Formula  Space group  Method  Result
monoclinic Ba₂PtP₂ (barium platinum phosphide)  C2/m, No. 12  r2SCAN+rVV10  Fermi-level density of states g(EF) in the presence of SOC 0.41 per eV per atom
Zr4Ir3Pd  Pm  r²SCAN  Fermi-level density of states g(EF) in the presence of SOC 0.74 per eV per atom
orthorhombic intermetallic In₂GaBi₂  Ibam, No. 72  r2SCAN+rVV10  Fermi-level density of states g(EF) in the presence of SOC 0.41 per eV per atom
orthorhombic HfZr₂IrAu₂Al₃  Amm2, No. 38  r²SCAN  Fermi-level density of states g(EF) in the presence of SOC 0.46 per eV per atom
rhombohedral intermetallic Hf₃V₈In  R3m, No. 160  r²SCAN  Fermi-level density of states g(EF) in the presence of SOC 0.94 per eV per atom
orthorhombic intermetallic ScHfCr₄  F222, No. 22  r²SCAN  Fermi-level density of states g(EF) in the presence of SOC 1.02 per eV per atom; SOC-corrected cohesive energy 3.84 eV/atom
tetragonal Ba₂CoPtN (barium cobalt platinum nitride)  P4/mmm, No. 123  r²SCAN  Fermi-level density of states g(EF) in the presence of SOC 0.22 per eV per atom
hexagonal intermetallic AuZn₁₅  P6̄m2, No. 187  r²SCAN  Fermi-level density of states g(EF) in the presence of SOC 0.16 per eV per atom